First-principles data

We ran BEEF-vdW on rev-vdW-DF2 geometries on an ordered monolayer of the phosphonic acid C12H27O3P (R-PO(OH)2 → RPO3H* + H*, R = dodecyl, H* on a surface anion) on bare (110) surface of RuO<sub>2</sub> (1-molecule cell, 2.55 molecules/nm²) (remark: not checked against measurements; r2SCAN+rVV10's magnetism here may be an artefact; without spin, though the layer may be magnetic) and found that its average reaction energy per adsorbate (uncoated surface and gas as reference, negative = favourable) is -3.56 eV.
When interstitial B diffusion in orthorhombic molybdenum mononitride in Pnma (equilibrium configuration B replacing N (host N ejected), highest transition state for diffusion in 3D, 2-fold N coordination) is calculated with DFT (r2SCAN), the lower vibrational energy ħω of B perpendicular to the migration path (host atoms fixed) is 78 meV and the ħω of B (stiffer of two modes perpendicular to the path, fixed host) is 109 meV.
We ran r2SCAN on HSE06 geometries on the Na-vacancy pair (Na<sub>Mg</sub>–V<sub>Mg</sub>) in rock salt magnesium oxide (charge -1, spin 1, about C2v symmetry, nucleus: O with 5 Mg at 2.02 to 2.07 Å, 3.08 Å from the atom with the most spin, mean of 2 alike) and found that its eQV_zz/h at the ¹⁷O nucleus is 0.96 MHz and its Voronoi spin population of the atom is 0.102 electrons.
We ran DFT (r2SCAN) on Cd on Si's site at the perfect screw dislocation in Si in Fd-3m (Burgers vector 1/2⟨110⟩, line along ⟨110⟩, core structure: glide set, reconstructed with a double period, one defect per 15.4 Å of line) (remark: this method missed its lab check) and found that its defect–dislocation binding energy at midgap E<sub>F</sub>, q = 0 at the core and q = -1 in the bulk, positive for attraction is 1.30 eV, its dislocation binding energy of the defect with charge 0, positive if attractive is 1.38 eV and its dislocation binding energy of the defect with charge -1, positive if attractive is 1.13 eV.
We ran binary-encounter-Bethe (BEB) theory on G0W0 levels//ωB97X-D3(BJ) on gaseous SeMe(NHMe) (name: methyl(methylamido)selenium) (remark: not checked against measurements) and found that its Maxwellian electron-impact ionization rate coefficient at T<sub>e</sub> = 2 eV is 6.4e-16 m³/s, its Maxwellian electron-impact ionization rate coefficient at T<sub>e</sub> = 3 eV is 4.1e-15 m³/s, its Maxwellian electron-impact ionization rate coefficient at T<sub>e</sub> = 5 eV is 2.3e-14 m³/s and its Maxwellian electron-impact ionization rate coefficient at T<sub>e</sub> = 10 eV is 1e-13 m³/s.
We ran DFT (r2SCAN) on interstitial I diffusion in tetragonal dititanium nitride in P4<sub>2</sub>/mnm (remark: not checked against measurements; the lowest interstitial has a host atom off its site, which may take a high barrier to reach; in the undisturbed crystal it would dissolve less, bind to vacancies more strongly and perhaps move faster; the small cell strains the interstitial, raising its energy; the small cell strains the saddle, raising its energy; reaching this path from the most stable site may cost more) and found that its E<sub>m</sub> (3D diffusion, without ZPE) is 2.10 eV and its 3D migration energy barrier E<sub>m</sub> with zero-point correction is 2.09 eV.
When SiH<sub>3</sub>Cl* dissociating into SiH<sub>3</sub>* and Cl* on Ru/Si-terminated RuSi (CsCl type) (110) precovered with 6.2 CO per square nanometre (surface cell area 0.97 nm²) is calculated with harmonic transition-state theory on rev-vdW-DF2 (remark: this method missed its lab check on clean surfaces' barriers; it may split as it lands), the log10 of the rate constant of the forward reaction in s⁻¹ at 200 °C is 3.9, the log10 of the rate constant of the forward reaction in s⁻¹ at 300 °C is 5.4 and the log10 of the rate constant of the forward reaction in s⁻¹ at 400 °C is 6.4.
When the Al-F pair (Al<sub>Si</sub>–F<sub>C</sub>) in 4H-silicon carbide (4H polytype, charge +1, spin 1/2, on the hexagonal site of Si and the quasi-cubic site of C, about Cs symmetry, nucleus: Si with 4 C at 1.84 to 1.90 Å, 3.15 Å from the atom with the most spin) is calculated with PBEsol on HSE06 geometries (remark: this charge is never the stable one), the Voronoi spin population of the atom is 0.019 electrons.
We ran HSE06-D3(BJ)//r2SCAN+rVV10 on the etch step Br2(g) → Br (on a further Ge) + Br (on the site's neighbour Ge and the site's own Ge), with the surface's Ge-Ge (the named bond) parted (the first reaction of Br2 near the Ge-Ge back bond of (*Ge)2(*GeBr)GeBr) on bromine-passivated Ge(100)-2×1 surface with one bromine atom on each dimer atom (1.28 nm² surface cell) (remark: r2SCAN+rVV10 missed its lab check on barriers; a higher saddle may lie on the way; another bond may react more easily) and found that its energy barrier from the adsorbed reactants to the transition state is 1.22 eV, its energy of the transition state with respect to the infinitely separated reactants is 0.92 eV, its backward barrier is 1.25 eV and its overall forward barrier (maximum energy rise between any two states in reaction order) is 1.22 eV.
When a single O atom inserted into amorphous W<sub>39</sub>Si<sub>23</sub>N<sub>38</sub> (mean over configurations, site fraction ½ on the most stable site, ideal triplet O<sub>2</sub> gas reservoir) is calculated with PBEsol on rescaled r2SCAN geometries (remark: not checked against measurements; a most stable site has a host atom moved to another place, and a lower one may have been missed; a site's energy may be too low, if the glass itself settled; a cell of the glass isn't fully settled; a learned potential made the glass), the log10 gas pressure (bar, 25 °C) is -115.4, the log10 gas pressure (bar, 100 °C) is -90.3 and the log10 gas pressure (bar, 400 °C) is -45.8.
We ran RPBE on Ge/Ta(100) (single adatom) (remark: not checked against measurements) and found that its adsorption energy referenced to the isolated gas-phase atom (negative if bound) is -5.415 eV.
When the P-vacancy pair (P<sub>N</sub>–V<sub>Ga</sub>) in wurtzite gallium nitride in P6<sub>3</sub>mc (spin magnetic moments of 0 and 1 μB in charge states -1 and -2, respectively) is calculated with DFT (r2SCAN) (remark: the same atoms are lower as another defect; such values missed their lab check), the structural relaxation energy of the q = -1 state from the atomic positions of the q = -2 state is 0.47 eV, the HR factor, q = -1, starting at the q = -2 geometry is 18, the effective vibrational quantum ħΩ at charge -1 along the generalized coordinate Q between charge states -1 and -2 is 20 meV, the structural relaxation energy of the q = -2 state from the atomic positions of the q = -1 state is 1.06 eV, the HR factor, q = -2, starting at the q = -1 geometry is 37 and the effective vibrational quantum ħΩ at charge -2 along the generalized coordinate Q between charge states -1 and -2 is 26 meV.
We ran HSE06 ΔSCF on r2SCAN+rVV10 geometries on a surface O atom (bonded to 2 Hf, and to C of the adsorbate; 0.1 Å above the adsorbate-free surface's top heavy atom; O-Hf 2.17 to 2.30 Å, O-adsorbate C 1.31 Å) beside reacted hexafluorobutadiene (split into C4F4 (on Hf and O) and 2 × F (on Hf)) on bare (001) surface of monoclinic HfO<sub>2</sub> (adsorbate coverage of 0.95 per nm²) (remark: its lab check passed, but had no case like this; the surface is metastable, as it has a lower form; other products may be lower) and found that its binding energy E<sub>b</sub> of the oxygen 1s level with respect to the vacuum level of the surface without adsorbates (calibrated to one measured line) is 538.07 eV and its ΔE<sub>B</sub>(O 1s) relative to the substrate line is 2.03 eV.
When Si substituting for Al at the coincidence interface of RuAl(110) with Ti(0001) (one solute atom per 1.26 nm², matched at 10:18 surface cells, rotated by 5.3°, Ti strained by -2.2% and -4.2%) is calculated with DFT (r2SCAN) (remark: not checked against measurements; an idealized interface, with no sites tried inside the Ti; a lower structure may exist; a lower, rearranged form isn't counted), the minimum segregation energy over all sites, relative to a substitutional site in bulk RuAl (negative if bound) is -0.04 eV.
When the MoCl<sub>5</sub>* + H* → MoCl<sub>4</sub>* + HCl* step on the (110) facet of tetragonal-phase MoSi<sub>2</sub> with Mo/Si termination is calculated with harmonic transition-state theory on optB88-vdW//rev-vdW-DF2 (remark: the same calculation in rev-vdW-DF2 missed its lab check on barriers; the saddle is only one stage's, and another may be higher; DFT didn't follow the whole path), the lg(k<sub>f</sub>/s⁻¹) at 200 °C, site-normalised, unit coverages is -8.3, the lg(k<sub>f</sub>/s⁻¹) at 300 °C, site-normalised, unit coverages is -4.5, the lg(k<sub>f</sub>/s⁻¹) at 400 °C, site-normalised, unit coverages is -1.9 and the log10 of the reverse rate constant in s⁻¹ at 300 °C, per site at unit coverages is 1.0.
When an In atom (neighbours O at 2.12, 2.18, 2.21, 2.23, 2.24 and 2.31 Å; nearest metal Ga at 3.11 Å) in amorphous multicomponent oxide with In, Ga and Zn cations in a mole ratio of 2:1:2 (sample 6, generated by quenching, no defect introduced) is calculated with LAK ΔSCF on r2SCAN geometries (remark: not checked against measurements; a learned potential made the glass), the E<sub>B</sub>(In 3d) − ⟨E<sub>B</sub>(In 3d, defect-free film)⟩ is 0.15 eV.
We ran PBEsol on r2SCAN geometries on vacancy-assisted Rh migration in tetragonal tungsten disilicide in I4/mmm (substituting for W, as a complex with a vacant W site) (remark: the same calculation in r2SCAN missed its lab check; may not be converged with the cell's size; an upper bound) and found that its activation energy for diffusion with a frozen-in vacancy concentration is 6.45 eV.
We ran hybrid DFT (HSE06) on N on O's site with added H near the interface of amorphous Al2O3 on β-Ga2O3(-201) (5.9 Å deep, β-Ga<sub>2</sub>O<sub>3</sub> side of interface 1) (remark: one site in one model; its depth differs with its charge) and found that its net spin polarization N↑ − N↓ in charge state 0 is 0.00 μ_B.
When an O atom (bonded to 2 In and 1 Ga at 1.89 to 2.11 Å) in indium gallium oxide (amorphous, 3 In per 1 Ga) (sample 8, generated by quenching, no defect introduced) is calculated with LAK on r2SCAN geometries (remark: such values missed their lab check; a learned potential made the glass), the C_Q (e²qQ/h) of ¹⁷O is 3.93 MHz.
We ran r2SCAN with semicore states on an O atom (bonded to 4 In at 2.12 to 2.45 Å) in indium zinc oxide (amorphous, 1 In per 1 Zn) (sample 5, generated by quenching, no defect introduced) (remark: such values missed their lab check; a learned potential made the glass) and found that its C_Q (e²qQ/h) of ¹⁷O is -1.54 MHz.
When the reaction N2H4* → 2 NH2* on Ru(0001) precovered with 11.8 F per nm² (1.02 nm² cell) is calculated with harmonic transition-state theory on RPBE//rev-vdW-DF2, the log10 of the rate constant of the forward reaction in s⁻¹ at 200 °C is -2.9, the log10 of the rate constant of the forward reaction in s⁻¹ at 300 °C is 0.0, the log10 of the rate constant of the forward reaction in s⁻¹ at 400 °C is 2.1 and the log10 of the reverse rate constant in s⁻¹ at 300 °C, per site at unit coverages is 5.1.
When I at a vacancy trap on the Hf sublattice of cubic hafnium nitride in Fm-3m (I with 6 N and 12 Hf neighbors) is calculated with DFT (r2SCAN), the QTAIM atomic charge q(I) is -0.61 e and the Bader atomic volume of iodine is 21.4 Å^3.
When the reaction RhCl(CO)2* → Rh(CO)2* + Cl* on Rh(111) precovered with 5.0 C2H5 per nm² (1.01 nm² cell) is calculated with harmonic transition-state theory on rev-vdW-DF2 (remark: this method missed its lab check on clean surfaces' barriers; may be too fast, as any rise to the separated fragments isn't counted), the common logarithm of the reaction probability per surface collision from the gas phase at 300 °C, layer blocking not included is 0.0.
We ran PBE0-D3(BJ)/SMD//B3LYP-D4 on the aqueous cleavage of the Si-N bond of Si(NH2)3-NH2 (a cluster model of silicon nitride) by OH⁻ (4 further explicit waters, etchant at 1 mol/L, associative path) (remark: this method missed its lab check; ωB97M-V's Si-N barriers are far below those from measured etch rates) and found that its largest free energy barrier at 25 °C measured from the reactants or any preceding minimum is 62.7 kJ/mol and its log10 of the per-bond transition state theory rate in s⁻¹ at 25 °C in 1 M etchant is 1.8.